[RPBE on r2SCAN geometries] niobium carbide [Fm-3m, cubic], vacancy-assisted Cd migration, substitutional on the C site, paired with V_C (remark: not checked against measurements; the ideal crystal is unstable in this method; activation energies built on it missed their lab check): migration barrier (in all three dimensions) = 2.78 eV, top of the highest hop in which the guest moves (above the lowest guest-vacancy pair) = 2.60 eV
[r2SCAN meta-GGA] polar orthorhombic (Pca21) ZrO2 with La on 3.12% of the cation sites and H on 1.56% of the anion sites, stress-free, one quasi-random Zr31LaO63H cell, single domain, axis 1 the long one and 3 along the polarization as counted from fluorite (remark: not checked against measurements): piezoelectric constant e33 = -1.48 C/m², piezoelectric constant e31 = -1.95 C/m², piezoelectric constant e32 = -1.85 C/m², piezoelectric constant e15 = -0.32 C/m², piezoelectric constant e24 = 0.69 C/m²
[r2SCAN meta-GGA] amorphous In-Ga oxide (In:Ga = 2:1), In atom (bonded to 5 O; to 6 O without the defect; 2.24 Å from the defect) at an O vacancy (charge 0; the missing O was bonded to 3 In; nearest metals In at 1.7 Å, In at 2.0 Å, In at 2.2 Å, In at 3.2 Å and In at 3.3 Å) (remark: not checked against measurements; a learned potential made the glass; with the core hole its sign may differ): initial-state In 1s binding-energy shift (relative to its element's mean in the defect-free film) = 0.61 eV, initial-state In 1s binding-energy shift (relative to the same atom without the defect) = 0.48 eV
[r2SCAN meta-GGA] Y-doped wurtzite AlN with Y on 33.3% of cation sites, biaxially strained (0%) (0001) film, single Al₃₂Y₁₆N₄₈ SQS, coherent polarization reversal through the layered hexagonal phase (remark: the same calculation in r2SCAN+rVV10 missed its lab check; real films switch at far lower fields): intrinsic coercive field from the path's steepest slope (forward) = 30.5 MV/cm, intrinsic coercive field from the path's steepest slope (backward) = 31.0 MV/cm
[HSE06-D3(BJ)//r2SCAN+rVV10] 4H-SiC(0001) with one H adatom on each top-layer Si, reaction Si-H* + InMe3 → Si-InMe2* + CH4 (ligand exchange on a hydrogen-ended surface), periodic cell with a 0.98 nm² cross section (remark: not checked against measurements; on the hexagonally stacked one of this polytype's two terraces): adsorption energy before reaction (negative if bound) = -0.59 eV, reaction energy (from the separated reactants to the separated products) = -1.14 eV, reaction energy (from the separated reactants to the adsorbed products, before desorption) = -1.31 eV, desorption energy of the gaseous product = 0.17 eV
[r2SCAN+rVV10] OH/H-terminated GaN(10-10) (OH on every top Ga, H on every top N) with 4.1 HF nm⁻² adsorbed, lateral cell area of 0.99 nm² (remark: a rebuilt layer, which a real surface needn't reach): mean Bader charge (added H bonded to 1 N) = 0.41 e, mean H-N bond length (added H bonded to 1 N) = 1.016 Å
[r2SCAN+rVV10] clean cobalt (0001) surface, reaction TiCl2* → TiCl* + Cl* (further dissociation; following TiCl4 → TiCl3* + Cl* and then TiCl3* → TiCl2* + Cl*; the grafted Ti is bonded to four Co of the surface), 0.84 nm² slab cell (remark: not checked against measurements): reaction energy = 0.62 eV
[PBE0-D3(BJ)/SMD//B3LYP-D4] the aqueous cleavage of the Hf-O bond of HfF3-OSi(OH)3 (a cluster model of a silicate of Hf) by OH⁻, 3 further explicit waters, etchant at 1 mol/L, hydrolysis (remark: this method missed its lab check; the metal has fewer neighbors than in many solids, so may react far more easily than its film; the metal may hold too few waters; ωB97M-V's barriers on metals are below measured ones; forms with a further bridge, which can be much lower, were left out): log10 of the Eyring rate per bond in s⁻¹ (25 °C, 1 mol/L of etchant) = 4.8
[DFT-LDA] polar orthorhombic (Pca21) ZrO2 with Mg on 6.25% of the cation sites and Ta on 12.5% of the cation sites, stress-free, one quasi-random Zr26Ta4Mg2O64 cell, lowest unconstrained path found for polarization reversal in 32 formula units (remark: not checked against measurements): switching barrier = 24.2 meV per formula unit
[ωB97M-V/SMD//B3LYP-D4] aqueous cleavage of the Si-O bond of Si(OSiH3)2(O⁻)-OSiH3 (a cluster model of SiO2 in an alkali) by water (helped by H3PO4), plus 3 explicit H2O, etchant conc. 1 M, proceeding associatively (remark: this method missed its lab check): electronic energy of the reactant complex relative to the separated reactants = -116.8 kJ/mol, electronic energy of the first transition state relative to the separated reactants (Si-O forms) = -85.5 kJ/mol, electronic energy of the first intermediate relative to the separated reactants (adduct) = -78.2 kJ/mol, electronic energy of the second transition state relative to the separated reactants (H transfer) = -68.8 kJ/mol, electronic energy of the second intermediate relative to the separated reactants (adduct) = -80.0 kJ/mol, electronic energy of the third transition state relative to the separated reactants (H transfer) = -71.0 kJ/mol
[r2SCAN+rVV10] a 6-atom Sn cluster on bare C54-TiSi2(001), lowest flat-lying form (remark: the thin slab distorts; the surface is metastable, as it has a lower form): shortest Sn-Sn distance within the cluster = 2.98 Å, shortest distance to a surface Si atom = 2.60 Å, net Bader charge on the cluster = -0.27 e, net Hirshfeld spin moment on the cluster = 0.0 μB, adhesion energy against the free cluster frozen in this shape (positive if bound) = 15.01 eV
[transition-state theory on PBEsol with r2SCAN+rVV10's prefactor] F adatom (single, isolated) on monolayer h-BN (remark: the same calculation in r2SCAN+rVV10 missed its lab check on barriers): rate per path of hopping in the easiest direction (25 °C) = 2.1 s⁻¹, rate per path of hopping in the easiest direction (100 °C) = 900 s⁻¹, rate per path of hopping in the easiest direction (250 °C) = 950000 s⁻¹, rate per path of hopping in the easiest direction (400 °C) = 4.6e+07 s⁻¹